Simulation summary

Task: estimate the r2SCAN+rVV10 result for the reaction C3H8(g) → CH(CH3)2* + H* (dissociative adsorption) at the two atoms of one dimer (bare Si and bare Si) on otherwise H-covered cubic SiC(001)-2×1 (3C polytype) (surface cell area 1.52 nm²).
Answer: product-state bond length of the newly formed C–Si bond 1.92 angstrom and product-state bond length of the newly formed H–Si bond 1.49 angstrom